| crystal | space group | system | method | remark | highest phonon wavenumber at q = 0 (without LO–TO splitting) [cm^-1] |
|---|---|---|---|---|---|
| BaIrRhO6 | P312 | +1% uniaxial strain along [0001] | SevenNet-0 (machine-learned potential) | without LO-TO splitting | 590 |